Simulation summary

Crystal & Case & Theory & Remark & Result \\
\hline
pristine MgO (100) facet & surface Mg atom (bonded to 5 O; 2.2 Å below the adsorbate-free surface's top heavy atom) beside intact adsorbed Mo(CO)6, θ = 0.71 nm⁻² & HSE06 ΔSCF on r2SCAN+rVV10 geometries & its lab check passed, but had no case like this; a bond of the surface opens & Mg 2p3/2 binding energy shift relative to the substrate peak 0.48 eV \\
hydroxylated monoclinic HfO2(001), with 7.6 bridging OH per nm² & Mg atom (in C5H5Mg; bonded to 5 C, and to 3 O of the surface) of the adsorbed product of the step O-H* + MgCp2 → O-Mg(C5H5)* + CpH, coverage 0.95 per nm² & PBEsol ΔSCF on r2SCAN+rVV10 geometries & not checked against measurements; the product may have lower forms & Mg 2p3/2 CLS relative to Mg with 10 C neighbors in gaseous Mg(C5H5)2 -1.72 eV \\